Within PET-MAD-S 1.6 (machine-learned potential), Sn3GeSi2 (#2) is found to have a Voigt–Reuss–Hill shear modulus of 31.56 GPa, a Young's modulus (Voigt–Reuss–Hill average) of 79.69 GPa, a maximum zone-centre phonon frequency ω_max of the modelled cell of 414.7 1/cm, an excess enthalpy over a mechanical mixture of Imma Ge2Si and Imma Sn2Si of 10.23 meV per atom, an isotropic Poisson ratio (VRH) of 0.262 and an empirically estimated Vickers hardness of 4.766 GPa.
the lanthanum manganese cobalt silicide La2MnCoSi6 (#38) was studied in MACE-MPA-0 (machine-learned potential), where its Voigt–Reuss–Hill shear modulus equals 57.31 GPa, its Young's modulus (Voigt–Reuss–Hill average) equals 146.9 GPa, its maximum zone-centre phonon frequency ω_max of the modelled cell equals 335.7 1/cm, its excess enthalpy over a mechanical mixture of I4mm LaMnSi3 and I4mm LaCoSi3 equals 1.755 meV per atom, its isotropic Poisson ratio (VRH) equals 0.282 and its aggregate compressional wave velocity VP equals 5.928 km/s.
Within PET-OMAD-S (machine-learned potential), Zr6Ni2ON (#12) is found to have a Voigt–Reuss–Hill shear modulus of 72.24 GPa, a Young's modulus (Voigt–Reuss–Hill average) of 186.6 GPa, a maximum zone-centre phonon frequency ω_max of the modelled cell of 509.1 1/cm, an excess enthalpy over a mechanical mixture of Cmcm Zr3NiO and Cmcm Zr3NiN of -3.552 meV per atom, an isotropic Poisson ratio (VRH) of 0.292 and an aggregate compressional wave velocity VP of 5.773 km/s.
Within PET-MAD-S 1.6 (machine-learned potential), the titanium niobium tungsten nitride Ti2NbWN2 (#99) is found to have a Voigt–Reuss–Hill shear modulus of 82.02 GPa, a Young's modulus (Voigt–Reuss–Hill average) of 216.1 GPa, an elastic stiffness coefficient c11 of 323.0 GPa, an elastic stiffness coefficient c12 of 195.4 GPa, an elastic stiffness coefficient c13 of 156.7 GPa and an elastic stiffness coefficient c33 of 199.1 GPa.
Within PET-OMAD-S (machine-learned potential), Ga2AlNAs2 (P3m1) is found to have a Voigt–Reuss–Hill shear modulus of 33.74 GPa, a Young's modulus (Voigt–Reuss–Hill average) of 88.97 GPa, an elastic stiffness coefficient c11 of 119.7 GPa, an elastic stiffness coefficient c12 of 63.27 GPa, an elastic stiffness coefficient c13 of 50.04 GPa and an elastic stiffness coefficient c33 of 174.2 GPa.
Within SevenNet-0 (machine-learned potential), GaMoO4F (P4/nmm) is found to have a Voigt–Reuss–Hill shear modulus of 25.14 GPa, a Young's modulus (Voigt–Reuss–Hill average) of 65.07 GPa, an elastic stiffness coefficient c11 of 164.4 GPa, an elastic stiffness coefficient c12 of 74.39 GPa, an elastic stiffness coefficient c13 of 48.73 GPa and an elastic stiffness coefficient c33 of 32.13 GPa.
ordered Hf0.5Zr0.5Ta0.5Nb2.5S6 (#1) was studied in PBEsol, where its Voigt–Reuss–Hill shear modulus equals 45.01 GPa, its Young's modulus (Voigt–Reuss–Hill average) equals 110.2 GPa, its maximum zone-centre phonon frequency ω_max of the modelled cell equals 425.0 1/cm, its excess enthalpy over a mechanical mixture of P1 Zr2TaNb5S12 and P1 Hf2TaNb5S12 equals 0.122 meV per atom, its isotropic Poisson ratio (VRH) equals 0.224 and its aggregate compressional wave velocity VP equals 4.888 km/s.
Zn7S4Se3 (#160) was studied in Stillinger-Weber (force field), where its Voigt–Reuss–Hill shear modulus equals 31.23 GPa, its Young's modulus (Voigt–Reuss–Hill average) equals 83.29 GPa, its elastic stiffness coefficient c11 equals 124.4 GPa, its elastic stiffness coefficient c12 equals 62.93 GPa, its elastic stiffness coefficient c13 equals 60.13 GPa and its elastic stiffness coefficient c33 equals 136.6 GPa.
CaTlO6I (#149) was studied in PBEsol, where its Voigt–Reuss–Hill shear modulus equals 37.01 GPa, its Young's modulus (Voigt–Reuss–Hill average) equals 97.35 GPa, its elastic stiffness coefficient c11 equals 184.7 GPa, its elastic stiffness coefficient c12 equals 108.0 GPa and its elastic stiffness coefficient c13 equals 47.53 GPa.
Within PET-OMAD-S (machine-learned potential), CuHg2GaSe2S2 (#1) is found to have a Voigt–Reuss–Hill shear modulus of 20.61 GPa, a Young's modulus (Voigt–Reuss–Hill average) of 55.71 GPa, a maximum zone-centre phonon frequency ω_max of the modelled cell of 323.9 1/cm, an excess enthalpy over a mechanical mixture of I-4 CuHg2GaSe4 and I-4 CuHg2GaS4 of 2.201 meV per atom, an isotropic Poisson ratio (VRH) of 0.351 and an aggregate compressional wave velocity VP of 3.637 km/s.
Within MACE-MPA-0 (machine-learned potential), the Fe-Ni compound Fe4Ni5 (#139) is found to have a Voigt–Reuss–Hill shear modulus of 77.72 GPa, a Young's modulus (Voigt–Reuss–Hill average) of 203.9 GPa, an elastic stiffness coefficient c11 of 302.0 GPa, an elastic stiffness coefficient c12 of 85.08 GPa, an elastic stiffness coefficient c13 of 154.6 GPa and an elastic stiffness coefficient c33 of 235.3 GPa.
Within PET-OMat-S (machine-learned potential), Ba2ZnCuP2 (P-6m2) is found to have a Voigt–Reuss–Hill shear modulus of 31.03 GPa, a Young's modulus (Voigt–Reuss–Hill average) of 77.98 GPa, an elastic stiffness coefficient c11 of 98.33 GPa, an elastic stiffness coefficient c12 of 26.46 GPa, an elastic stiffness coefficient c13 of 37.62 GPa and an elastic stiffness coefficient c33 of 80.31 GPa.
Within PBEsol, ZrGe3Si2N8 (#166) is found to have a Voigt–Reuss–Hill shear modulus of 151.7 GPa, a Young's modulus (Voigt–Reuss–Hill average) of 374.1 GPa, an elastic stiffness coefficient c11 of 475.0 GPa, an elastic stiffness coefficient c12 of 133.5 GPa and an elastic stiffness coefficient c13 of 118.0 GPa.
Within SevenNet-l3i5 (machine-learned potential), the Y-Lu-Co compound YLu3Co4 (#8) (remark: doubtful: it relaxed to a cell whose proportions differ from the given one's by over 8%) is found to have a Voigt–Reuss–Hill shear modulus of 16.44 GPa, a Young's modulus (Voigt–Reuss–Hill average) of 45.80 GPa, a maximum zone-centre phonon frequency ω_max of the modelled cell of 190.9 1/cm, an excess enthalpy over a mechanical mixture of Cmcm YCo and Cmcm LuCo of 3.598 meV per atom, an isotropic Poisson ratio (VRH) of 0.393 and an aggregate compressional wave velocity VP of 3.152 km/s.
the barium hafnium zirconium oxide Ba3HfZr2O9 (#164) was studied in MACE-MPA-0 (machine-learned potential), where its Voigt–Reuss–Hill shear modulus equals 89.07 GPa, its Young's modulus (Voigt–Reuss–Hill average) equals 223.7 GPa, its elastic stiffness coefficient c11 equals 267.8 GPa, its elastic stiffness coefficient c12 equals 91.22 GPa, its elastic stiffness coefficient c13 equals 98.92 GPa and its elastic stiffness coefficient c33 equals 259.7 GPa.
Within PET-MAD-S 1.6 (machine-learned potential), Al4As3Sb (Amm2) is found to have a Voigt–Reuss–Hill shear modulus of 35.76 GPa, a Young's modulus (Voigt–Reuss–Hill average) of 89.97 GPa, an isotropic Poisson ratio (VRH) of 0.258, an empirically estimated Vickers hardness of 5.400 GPa, an aggregate compressional wave velocity VP of 5.338 km/s and a speed of sound (shear waves, polycrystal) of 3.049 km/s.
Within PBEsol, ordered Zn0.25Cd0.75S0.25Se0.5Te0.25 (#38) is found to have a Voigt–Reuss–Hill shear modulus of 16.46 GPa, a Young's modulus (Voigt–Reuss–Hill average) of 44.56 GPa, a maximum zone-centre phonon frequency ω_max of the modelled cell of 244.1 1/cm, an excess enthalpy over a mechanical mixture of Amm2 Cd4SSe2Te and Amm2 Zn4SSe2Te of 40.06 meV per atom, an isotropic Poisson ratio (VRH) of 0.353 and an aggregate compressional wave velocity VP of 3.629 km/s.
Within PET-OMAD-S (machine-learned potential), the Mg-Nb-Ir compound MgNb2Ir3 (#123) is found to have a Voigt–Reuss–Hill shear modulus of 76.09 GPa, a Young's modulus (Voigt–Reuss–Hill average) of 202.7 GPa, an elastic stiffness coefficient c11 of 319.7 GPa, an elastic stiffness coefficient c12 of 109.5 GPa, an elastic stiffness coefficient c13 of 173.4 GPa and an elastic stiffness coefficient c33 of 255.4 GPa.
Within PBEsol, the barium strontium zinc oxide Ba2SrZn3O6 (#5) is found to have a Voigt–Reuss–Hill shear modulus of 33.70 GPa, a Young's modulus (Voigt–Reuss–Hill average) of 90.34 GPa, a maximum zone-centre phonon frequency ω_max of the modelled cell of 625.2 1/cm, an excess enthalpy over a mechanical mixture of P3121 BaZnO2 and P3121 SrZnO2 of 1.481 meV per atom, an isotropic Poisson ratio (VRH) of 0.340 and an aggregate compressional wave velocity VP of 4.946 km/s.
the potassium sodium selenide KNaSe (#216) was studied in PET-OMAD-S (machine-learned potential), where its Voigt–Reuss–Hill shear modulus equals 6.87 GPa, its Young's modulus (Voigt–Reuss–Hill average) equals 18.51 GPa, its maximum zone-centre phonon frequency ω_max of the modelled cell equals 176.7 1/cm, its excess enthalpy over a mechanical mixture of Fm-3m Na2Se and Fm-3m K2Se equals 43.04 meV per atom, its isotropic Poisson ratio (VRH) equals 0.347 and its aggregate compressional wave velocity VP equals 3.453 km/s.
the copper cadmium lead sulfide Cu2CdPbS4 (#121) was studied in PET-MAD-S 1.6 (machine-learned potential), where its Voigt–Reuss–Hill shear modulus equals 21.91 GPa, its Young's modulus (Voigt–Reuss–Hill average) equals 59.28 GPa, its elastic stiffness coefficient c11 equals 82.32 GPa, its elastic stiffness coefficient c12 equals 58.08 GPa, its elastic stiffness coefficient c13 equals 59.50 GPa and its elastic stiffness coefficient c33 equals 86.69 GPa.
Sc2NO (R-3m) was studied in MACE-MPA-0 (machine-learned potential), where its Voigt–Reuss–Hill shear modulus equals 119.1 GPa, its Young's modulus (Voigt–Reuss–Hill average) equals 289.4 GPa, its elastic stiffness coefficient c11 equals 333.4 GPa, its elastic stiffness coefficient c12 equals 90.01 GPa, its elastic stiffness coefficient c13 equals 92.92 GPa and its elastic stiffness coefficient c33 equals 305.1 GPa.
In5GaP2Sb4 (#8) was studied in PET-MAD-S 1.6 (machine-learned potential), where its Voigt–Reuss–Hill shear modulus equals 23.90 GPa, its Young's modulus (Voigt–Reuss–Hill average) equals 61.73 GPa, its maximum zone-centre phonon frequency ω_max of the modelled cell equals 309.5 1/cm, its isotropic Poisson ratio (VRH) equals 0.291, its empirically estimated Vickers hardness equals 3.609 GPa and its aggregate compressional wave velocity VP equals 3.877 km/s.
the Hf-Cu-Ni-Al compound HfCuNiAl (#186) was studied in MACE-MPA-0 (machine-learned potential), where its Voigt–Reuss–Hill shear modulus equals 69.77 GPa, its Young's modulus (Voigt–Reuss–Hill average) equals 180.1 GPa, its elastic stiffness coefficient c11 equals 236.3 GPa, its elastic stiffness coefficient c12 equals 98.09 GPa, its elastic stiffness coefficient c13 equals 89.94 GPa and its elastic stiffness coefficient c33 equals 261.5 GPa.